4H-SiC, complex of a Sc-on-Si substitution and an O-on-C substitution, 4H polytype, charge +1, on the C site with 4 Si at 1.88 to 1.90 Å and the Si site with 4 C at 1.88 to 1.89 Å by r2SCAN meta-GGA => Bader charge of Si (one atom 2.3 Å from the defect's centre) 2.76 e, Bader charge of Si (mean over 2 atoms 2.4 Å from the defect's centre) 2.77 e, Bader charge of C (mean over 3 atoms 2.7 Å from the defect's centre) -2.61 e, Bader charge of C (one atom 2.8 Å from the defect's centre) -2.70 e, Bader charge of C (mean over 2 atoms 3.1 Å from the defect's centre) -2.72 e, Bader charge of C (mean over 2 atoms 3.2 Å from the defect's centre) -2.73 e